Within r²SCAN, BaNa$_{2}$SnS$_{2}$Se$_{2}$ in C2 (remark: without LO-TO splitting) is found to have a top zone-centre optical mode of 341 cm^-1. Within GAM, RhPt$_{3}$Zn$_{4}$ in P4/mmm (under +4.5% shear between [100] and [001]) is found to have a DOS within ~0.2 eV of E$_{F}$ of 0.224 states/eV per atom, an E$_{strained}$ − E$_{unstrained}$ of 11.19 meV per atom and a shear stress of 5.435 GPa. Within PET-OMAD-S (machine-learned potential), GaAl$_{3}$P$_{3}$Sb in Pmm2 is found to have a shear modulus (VRH average) of 35.84 GPa, a Hill Young's modulus E$_{H}$ of 92.26 GPa, a polycrystalline Poisson's ratio ν (Hill average) of 0.287, an empirical-model Hv of 5.412 GPa, an aggregate compressional wave velocity V$_{P}$ of 5.938 km/s and a transverse elastic wave velocity in the polycrystal of 3.245 km/s. VSi$_{5}$C$_{6}$ in P3m1 was studied in r²SCAN, where its magnetization M equals 0.08 μB per atom. Within PET-OMat-S (machine-learned potential), AgBi$_{3}$S$_{6}$ in P-1 (+1.6% axial strain in the [010] direction) is found to have a lowest optical phonon frequency at Γ (imaginary shown as negative) of 27.84 cm^-1. Within PBEsol, Ca2CdTeO6 in Fm-3m is found to have a lowest optical phonon frequency at Γ (imaginary shown as negative) of -244.7 cm^-1, an ε$_{∞}$ (isotropic average) of 4.232, a long-wavelength refractive index n$_{∞}$ averaged over polarisation directions of 2.057 and a birefringence (n$_{e}$ − n$_{o}$) of 0.000. Hf$_{3}$GeO$_{8}$ in C2/m was studied in LDA, where its calculated lowest direct band-gap energy E$_{dir}$ equals 2.274 eV. InGaPSb in Cc was studied in r²SCAN, where its maximum phonon frequency at Γ (simulation cell) equals 343.7 cm^-1 and its ΔE$_{mix}$ vs. I-42d In$_{2}$PSb and I-42d Ga$_{2}$PSb equals 8.653 meV per atom.